HSE06 on r2SCAN geometries run on non-crystalline In–Ga–Zn oxide with [In]:[Ga]:[Zn] = 3:1:2, O atom (bonded to 2 In and 1 Ga at 1.83 to 2.14 Å), quenched structure 5, no defects (remark: such values missed their lab check; a learned potential made the glass) finished: electric quadrupole coupling constant C_Q of the O-17 nucleus = 5.01 MHz
r2SCAN with semicore states run on amorphous Ga-Zn oxide (Ga:Zn = 2:1), O atom (bonded to 2 Ga and 1 Zn at 1.85 to 1.98 Å), defect-free, quenched sample 1 (remark: such values missed their lab check; a learned potential made the glass) finished: electric quadrupole coupling constant C_Q of the O-17 nucleus = 4.18 MHz
r2SCAN with semicore states run on non-crystalline In–Ga–Zn oxide with [In]:[Ga]:[Zn] = 2:1:1, O atom (bonded to 2 In, 1 Ga and 1 Zn at 1.87 to 2.59 Å), quenched structure 7, no defects (remark: such values missed their lab check; a learned potential made the glass) finished: electric quadrupole coupling constant C_Q of the O-17 nucleus = -2.85 MHz
LAK on r2SCAN geometries run on amorphous InGaZnO4, O atom (bonded to 3 In and 1 Ga; 2.67 Å from the defect) at an O vacancy (charge +2; the missing O was bonded to 3 In and 1 Ga; nearest metals Ga at 2.1 Å, In at 2.3 Å, In at 2.4 Å, In at 2.5 Å and Zn at 3.1 Å) (remark: such values missed their lab check; a learned potential made the glass; includes a lasting rearrangement of the glass) finished: electric quadrupole coupling constant C_Q of the O-17 nucleus = 2.33 MHz
LAK on r2SCAN geometries run on non-crystalline In–Ga–Zn oxide with [In]:[Ga]:[Zn] = 1:1:4, O atom (bonded to 1 In and 2 Zn; 2.75 Å from the defect) at interstitial H (charge +1; as a hydroxyl; nearest metals Ga at 2.5 Å, Zn at 2.5 Å, Zn at 2.6 Å, Zn at 2.7 Å and In at 2.8 Å) (remark: such values missed their lab check; a learned potential made the glass) finished: electric quadrupole coupling constant C_Q of the O-17 nucleus = 4.24 MHz
DFT (r2SCAN) run on amorphous In-Ga-Zn oxide (In:Ga:Zn = 3:2:1), O atom (of a hydroxyl; neighbours Ga at 2.05 Å (which has 6 O), In at 2.26 Å (5 O), In at 2.54 Å (5 O); H at 0.984 Å; 0.98 Å from the defect) at interstitial H (charge +1; as a hydroxyl; nearest metals Ga at 2.4 Å, In at 2.6 Å, Zn at 2.6 Å, Ga at 2.8 Å and In at 3.1 Å) (remark: such values missed their lab check; a learned potential made the glass) finished: electric quadrupole coupling constant C_Q of the O-17 nucleus = -5.21 MHz, η (EFG) = 0.58
DFT (r2SCAN) run on amorphous In-Ga-Zn oxide (In:Ga:Zn = 1:2:1), O atom (bonded to 1 In and 2 Ga; 2.74 Å from the defect) at an O vacancy holding two H (charge +2; as one H on metal and a hydroxyl; the missing O was bonded to 1 In, 2 Ga and 1 Zn; nearest metals Zn at 1.8 Å, In at 2.0 Å, Ga at 2.4 Å, Ga at 2.8 Å and Ga at 3.2 Å) (remark: such values missed their lab check; a learned potential made the glass; includes a lasting rearrangement of the glass) finished: electric quadrupole coupling constant C_Q of the O-17 nucleus = 4.94 MHz, η (EFG) = 0.39
DFT (r2SCAN) run on Ga-Zn-O in the amorphous phase (Ga:Zn at. ratio 1:2), O atom (bonded to 1 Ga and 3 Zn; 3.43 Å from the defect) at an O vacancy (charge 0; the missing O was bonded to 1 Ga and 2 Zn; nearest metals Ga at 1.5 Å, Zn at 1.6 Å, Zn at 2.0 Å, Ga at 3.1 Å and Zn at 3.6 Å) (remark: such values missed their lab check; a learned potential made the glass) finished: electric quadrupole coupling constant C_Q of the O-17 nucleus = -1.76 MHz, η (EFG) = 0.89
DFT (r2SCAN) run on amorphous In-Ga-Zn oxide (In:Ga:Zn = 4:2:3), O atom (bonded to 3 In and 1 Zn; 2.95 Å from the defect) at an O vacancy (charge +2; the missing O was bonded to 3 In and 1 Ga; nearest metals In at 2.0 Å, In at 2.4 Å, In at 2.7 Å, Ga at 2.9 Å and In at 3.2 Å) (remark: such values missed their lab check; a learned potential made the glass) finished: electric quadrupole coupling constant C_Q of the O-17 nucleus = -1.59 MHz, η (EFG) = 0.84
HSE06 on r2SCAN geometries run on non-crystalline In–Ga–Zn oxide with [In]:[Ga]:[Zn] = 5:1:6, O atom (bonded to 2 In and 3 Zn at 2.04 to 2.43 Å), quenched structure 4, no defects (remark: such values missed their lab check; a learned potential made the glass) finished: electric quadrupole coupling constant C_Q of the O-17 nucleus = 1.53 MHz
HSE06 on r2SCAN geometries run on amorphous In-Ga-Zn oxide (In:Ga:Zn = 1:3:6), O atom (bonded to 4 Zn; 3.80 Å from the defect) at interstitial H (charge -1; as H on metal; nearest metals Zn at 1.7 Å, Zn at 1.7 Å, Ga at 2.6 Å, Zn at 2.7 Å and Ga at 3.0 Å) (remark: such values missed their lab check; a learned potential made the glass; usually not the lowest form at this charge) finished: electric quadrupole coupling constant C_Q of the O-17 nucleus = 3.20 MHz
LAK on r2SCAN geometries run on Ga₂O₃ (amorphous), O atom (bonded to 3 Ga; 3.69 Å from the defect) at interstitial H (charge +1; as a hydroxyl; nearest metals Ga at 2.4 Å, Ga at 2.4 Å, Ga at 2.7 Å, Ga at 2.7 Å and Ga at 2.7 Å) (remark: such values missed their lab check; a learned potential made the glass) finished: electric quadrupole coupling constant C_Q of the O-17 nucleus = 5.46 MHz